First-principles data

Crystal  Space group  Case  Method  Result
GaAlBSb3  Imm2  -  DFT (LDA)  volume 24 Å³/atom
Cs2PtS2  Immm  -  r2SCAN+SOC  calculated band gap 1.5 eV
Cd4Hg2STe5  P3m1  -  hybrid DFT (HSE06)  calculated band gap 0.4 eV
Cu3Au-type PtNi3  -  under biaxial strain of +1.5% in the (001) plane  DFT (r2SCAN)  lowest optical phonon at the zone centre (negative if imaginary) 141.6 cm⁻¹
TlK2InCl4  P2/m  -  DFT (PBEsol)  formation energy -1.4 eV/atom
Rb2LiLuF6  Fm-3m  -  DFT (PBEsol)  shear modulus (Hill average) 19.53 GPa; Young's modulus (Hill average) 50.91 GPa; elastic constant C11 58.82 GPa; elastic constant C12 35.35 GPa; elastic constant C44 27.48 GPa
CdZn4Se4Te  Imm2  at 2 GPa  MACE-MPA-0+D3(BJ) (machine-learned potential)  lowest optical phonon at the zone centre (negative if imaginary) 16.97 cm⁻¹
MgTiF6  Fm-3m  -  SevenNet-0+D3(BJ) (machine-learned potential)  formation energy -3.4 eV/atom
trirutile-type MgTa2O6  -  uniaxial strain ε = -0.8% along [110]  hybrid DFT (HSE06)  mean transverse strain 0.109 %
AuAgCl6  R-3  -  DFT (PBEsol)  calculated band gap 0.3 eV
Ti3SnO8  Immm  -  hybrid DFT (HSE06)  mean distance from Ti to its 6 nearest neighbours 1.960 Å
AlB4N4P  R3m  -  DFT (PBEsol)  density of states within about 0.2 eV of the Fermi level 0.051 states/eV per atom; shear modulus (Hill average) 172.7 GPa; Young's modulus (Hill average) 422.7 GPa; elastic constant C11 472.3 GPa; elastic constant C12 127.2 GPa; elastic constant C13 109.1 GPa